Computed values

We ran HSE on Mg$_4$Zr$_4$NiPd$_7$ (Cm) and found that its DOS within ~0.4 eV of E$_F$ is 0.518 states/eV per atom. When Pd$_5$SnGa (P4/mmm) is calculated with r²SCAN, the formation energy is -0.51 eV atom⁻¹.